Calculated properties

| crystal | case | functional | remark | result |
|---|---|---|---|---|
| reaction Ti(CH3)* + H* → Ti* + CH4* on Si-terminated C54-TiSi2(111) | - | optB88-vdW//rev-vdW-DF2 | this method puts whole depositions too far uphill | energy change of the surface reaction, each species adsorbed on its own -0.02 eV |
| tetragonal (P42/nmc) Hf0.5Zr0.5O2 with Ca on 3.12% of the cation sites, compensating vacancies on 1.56% of the O sites and uncompensated vacancies on 3.12% of the O sites | stress-free, one quasi-random Zr16Hf15CaO61 cell | HSE | not checked against measurements; the tetragonal cell is distorted, and is tetragonal only on average | short lattice constant of the pseudocubic cell 5.082 Å; second-longest pseudocubic lattice parameter 5.089 Å; maximum pseudocubic lattice parameter 5.169 Å |
| CBrI⁻ formation by electron attachment to gas-phase CClBrI with loss of a neutral chlorine atom | - | B2GP-PLYP-D3(BJ)//ωB97X-D3(BJ) | not checked against measurements | thermochemical threshold at 0 K 0.96 eV |
| substrate-free HfO₂ film 6 cation layers thick, cut parallel to the (100) plane of the non-polar Pbcn crystal | indices for (a, b, c) = (4.9, 5.7, 5.2) Å, 1 H₂O(ads) per 30 Å² on each side | r2SCAN+rVV10 | not checked against measurements | surface stress along the 5.20 Å cell edge (tensile positive) -2.16 N/m; transverse surface stress (90° to the 5.20 Å cell axis, tensile > 0) -0.05 N/m; magnitude of the surface shear stress along the 5.20 Å cell edge 0.00 N/m |
| surface dissociation step CH₂CHCCH* + * → CH₂CHCC* + H* on Al/Co-terminated CoAl(110) | - | rev-vdW-DF2 | - | d(C–H) at the transition state for the bond being cleaved 1.59 Å; imaginary frequency of the transition state (magnitude, rigid slab) 817 cm⁻¹; transition-state net Bader charge of the adsorbate -1.34 e; ZPE correction to Ea,fwd -0.17 eV |
| clean Si(111)-2x2, adatom model | reaction SiH4(g) → SiH3* + H* (dissociative adsorption; SiH3 goes to the Si rest atom and H to the Si adatom) at an adatom and the nearest rest atom (bare Si and bare Si), lateral cell area of 1.54 nm² | r2SCAN+rVV10 | - | R(Si-Si) in the transition-state geometry, new bond 2.67 Å; d(H–Si) at the TS (bond formed) 1.86 Å; transition-state interatomic distance of the Si–H bond broken in the reaction 1.68 Å; lower limit of the transition-state imaginary frequency 364 cm⁻¹ |
| gas-phase reaction Cu(hfac)(NH3) → Cu(hfac) + NH3 | hfac: hexafluoroacetylacetonato | CCSD(T)//PBE0-D3(BJ) | - | BDE at 298 K 141.8 kJ mol⁻¹ |
| S-site-doped 2H-WS₂ (P63/mmc) with an atomic ratio N/(S + N) of 2.08% (7.7×10²⁰ cm⁻³) | layered bulk, ordered array of neutral dopants, undoped r2SCAN+rVV10 cell | r2SCAN on r2SCAN+rVV10 geometries | the same calculation in HSE06 missed its lab check | rigid-band optical mass change on switching on spin-orbit coupling (undoped host at the same hole concentration) 0.0 % |
| clean Cu(111) surface | reaction Ru(tmm)(CO)3 → Ru(tmm)(CO)2* + CO* (Ru(tmm)(CO)3 = tricarbonyl(trimethylenemethane)ruthenium) at a full inhibitor layer of butylphosphonic acid (bound by BuPO3H2 → PC4H10O3* + ½ H2; 5.4 per nm²), 1.48 nm² periodic slab, gas held at 10 Pa | transition-state theory on r2SCAN+rVV10 | not checked against measurements; a higher saddle may lie on the way; a product has no bond to the surface, and might desorb; a surface atom is drawn up, over an unknown barrier; an unconfirmed saddle; the inhibitors move aside, over an unknown barrier; the product can fall back, so it assumes a further step that takes 1 s; with estimated vibrations | log10 of the site-normalised net rate (s⁻¹) at 150 °C, parallel reactions not considered -42.4; log10 of the site-normalised net rate (s⁻¹) at 250 °C, parallel reactions not considered -36.8; log10 of the site-normalised net rate (s⁻¹) at 350 °C, parallel reactions not considered -33.0 |
| reaction Al(CH3)(Cp)* → Al(Cp)* + CH3* on Al/Rh-terminated RhAl(110) | - | rev-vdW-DF2 | this method missed its lab check | ETS − EIS, with the adsorbed reactant as initial state 1.19 eV |
| bare amorphous InGaZnO4 | Si atom (in ClH2Si; bonded to 2 H and Cl, and to O of the surface) of reacted SiH2Cl2 (split into ClH2Si (on O and Zn) and Cl (on Ga)), coverage 0.86 per nm² | PBEsol ΔSCF on r2SCAN+rVV10 geometries | not checked against measurements; one small patch, and a learned potential made the glass; other products may be lower | Si 2p3/2 binding energy shift with respect to Si bound to 2 H and 2 Cl atoms in gaseous SiH₂Cl₂ -0.88 eV |
| elementary step CH₂C(O)NC* + O* → CHC(O)NC* + OH* on Ru(10-15) | - | rev-vdW-DF2 | this method missed its lab check | energy barrier measured from the isolated adsorbed reactants 1.51 eV |
| α-cristobalite SiO₂(101) slab with single (Q3) silanols at a coverage of 4.9 nm⁻² | Si atom (in Cl4H2NSi2; bonded to N, Cl and Si, and to O of the surface) of the adsorbed product of the step O-Si(SiCl3)Cl2* + NH3 → O-Si(SiCl3)Cl(NH2)* + HCl (earlier: Si2Cl6 binds at O-H and loses Cl as HCl; SiCl3 = trichlorosilyl), coverage 0.61 × 10¹⁴ cm⁻² | PBEsol ΔSCF on r2SCAN+rVV10 geometries | not checked against measurements; the product may have lower forms | Si 2p3/2 XPS chemical shift referenced to the Si atom bonded to Si and 3 Cl in the free Si₂Cl₆ molecule -1.02 eV |
| CHCCHC adsorbed on IrAl(110) exposing both Al and Ir atoms | - | rev-vdW-DF2 | - | nearest surface Al distance from adsorbate C 1.97 Å; nearest surface Ir distance from adsorbate C 2.07 Å; longest carbon-carbon bond length in the adsorbate 1.45 Å; d_C–H of the adsorbed species 1.10 Å |
| Cl on O's site in amorphous In-Ga-Zn oxide (In:Ga:Zn = 2:2:1) | at an O site originally bonded to Ga at 1.93 Å, In at 2.09 Å, Zn at 2.15 Å, In at 2.15 Å, Fermi level at the conduction band minimum, against ½Cl2 and ½O2 | HSE | a learned potential made the glass; not checked against measurements; one site in one model; includes a lasting rearrangement of the glass | energy of formation for charge state -1 3.43 eV |
| gas-phase dissociation SiMeEt → SiMe + C2H5 | - | B2GP-PLYP-D3(BJ)//ωB97X-D3(BJ) | not checked against measurements | D_0 2.91 eV |
| single Ru adatom on the Co(0001) surface whose outermost layer is one-quarter Pb | - | RPBE | not checked against measurements; the adatom is metastable, as it's lower once it enters or rearranges the surface; the added element's arrangement is assumed | adatom migration barrier for hopping in the most favorable direction 0.917 eV; exchange-mechanism migration barrier of the adatom at the surface 1.075 eV |
| bare W(110) | reaction [C5H7O2]* + Mo(cht)(CO)3 → [C5H7O2]Mo(cht)(CO)2* + CO (Mo(cht)(CO)3 = tricarbonyl(cycloheptatriene)molybdenum) at a full inhibitor layer of acetylacetone (enol) (bound by Hacac → C5H7O2* + ½ H2; 2.7 per nm²), 1.48 nm² cell | r2SCAN+rVV10 | not checked against measurements; a spectator ligand has slipped on or left its metal | ΔE, separated reactants → adsorbed products 0.87 eV |
| gaseous HfH(iPr)3⁻ | doublet, anion of: hydridotriisopropylhafnium | ωB97X-D3(BJ) | the ion is at best metastable | charge on the Hf atom from Hirshfeld population analysis (HPA) 0.40 e; q_Hirshfeld(terminal H on central Hf) -0.27 e; least positive Hirshfeld charge on one isopropyl ligand -0.39 e; most positive Hirshfeld charge on one isopropyl ligand -0.37 e; Hirshfeld spin population ρ_spin(Hf) 0.79; Hirshfeld spin on the terminal H bound directly to the central Hf 0.03 |
| tausonite (strontium titanium trioxide) | boron substituting for oxygen (B_O) | r2SCAN with HSE06 band edges + a hydrogenic model with r2SCAN's band mass | the host's gap is unsure | (3+/4+) level relative to the valence band maximum 3.31 eV; (3+/4+) level's depth below the conduction band minimum 0.02 eV; (2+/3+) level relative to the valence band maximum 3.32 eV; (2+/3+) level's depth below the conduction band minimum 0.01 eV; (+/2+) level relative to the valence band maximum 3.33 eV; (+/2+) level's depth below the conduction band minimum 0.00 eV |
| surface reaction MoO₂Br₂(ads) + AlH₂(ads) → AlH₂Br(ads) + MoO₂Br(ads) on Mo(110) | - | RPBE//rev-vdW-DF2 | this method puts whole depositions too far uphill | energy change of the surface reaction, each species adsorbed on its own -0.19 eV |
| monoclinic gallium sesquioxide | oxygen-oxygen pair (Oᵢ–Oᵢ), charge +1, spin 1/2, about C1 symmetry, nucleus: O with 1 O at 1.43 Å and 2 Ga at 1.89 to 1.94 Å, 2.46 Å from the atom with the most spin | HSE | this charge is never the stable one | isotropic hyperfine interaction with the oxygen-17 nucleus -2.46 MHz; anisotropic part b of the ¹⁷O hyperfine interaction (A∥ = a_iso + 2b) -2.95 MHz; CQ(¹⁷O) -15.4 MHz; quadrupole asymmetry parameter 0.33; net spin within the atom's Voronoi cell 0.013 electrons; l = 1 component of the spin population in the atom's PAW sphere 0.012 electrons |
| gas-phase dissociative ionization e⁻ + GaMe2(nBu) → GaMe2 + nBu⁺ (rearranged) + 2 e⁻ | - | B2GP-PLYP-D3(BJ)//ωB97X-D3(BJ) | not checked against measurements | thermochemical threshold at 0 K 10.09 eV |
| a regular Sn-Al bond with added H near the interface of amorphous Al2O3 on SnO(001) | 0.7 Å into the SnO from interface 1 | HISS | one site in one model; the passivant doesn't stay bonded at the defect; the defect moves or rebonds away from this site; not checked against measurements | binding energy of H in the p-type limit (EF at the SnO VBM, free-atom reference, positive if bound) 2.33 eV; binding energy relative to an isolated H atom with the Fermi level at midgap of SnO (positive = bound) 2.13 eV; energy released on binding a free H atom with the Fermi level at the bottom of the SnO conduction band 1.93 eV |
| isolated neutral Al–Ta diatomic system | lowest state found, head-on (180° c.m. scattering), c.m. energies | scalar-relativistic ωB97M-V | not checked against measurements; lacks spin-orbit coupling, which matters here | r_min at 1 eV 1.978 Å; r_min at 3 eV 1.823 Å; r_min at 10 eV 1.579 Å; r_min at 30 eV 1.314 Å; r_min at 100 eV 1.033 Å |
| electron ionization of gaseous TiF₄(C₂H₄) with neutral loss of TiF₄ to leave C₂H₄⁺ and 2 free electrons | - | ωB97M-V//ωB97X-D3(BJ) | not checked against measurements | thermochemical threshold at 0 K 10.38 eV |
| clean Pt(111) surface | reaction Mo(NtBu)2(NMe2)2 → Mo(NtBu)2(NMe2)* + NMe2* (Mo(NtBu)2(NMe2)2 = bis(tert-butylimido)bis(dimethylamido)molybdenum), slab cell with a surface area of 1.07 nm² | rev-vdW-DF2//r2SCAN+rVV10 | r2SCAN+rVV10 missed its lab check on barriers; its electronic state is in doubt; the saddle may be that of another motion | barrier height measured from the adsorbed state 0.38 eV; transition-state level, with the zero of energy at the separated reactants -2.59 eV |
| the gas-phase dissociative electron attachment e⁻ + PO(OH)2 → PO(OH) + OH⁻ | - | PBE0-D3(BJ)//ωB97X-D3(BJ) | not checked against measurements | thermochemical threshold at 0 K 0.92 eV |
| unimolecular gas-phase decomposition of As(NH₂)₂ to As(NH₂) + NH₂ | - | ωB97M-V//ωB97X-D3(BJ) | not checked against measurements; a ground state's spin is unsure | D_0 2.84 eV |
| an isolated pair of neutral Fe and In atoms | lowest electronic state found, relative to the separate atoms | scalar-relativistic LDA | not checked against measurements | interaction energy at a separation of 2.2 Å -2.000 eV; interaction energy at a separation of 2.4 Å -2.462 eV |
| gas-phase dissociative electron attachment e⁻ + EtSH → C2H5⁻ + SH | parent molecule: ethanethiol | ωB97M-V//ωB97X-D3(BJ) | not checked against measurements | thermochemical threshold at 0 K 3.38 eV |
| an NbOI2-type monolayer of NbOCl2 | in a form with no polar shift, on the polar form's lattice | GGA-PBEsol | not checked against measurements | total energy with respect to the polar structure 34.93 meV per 8-atom cell |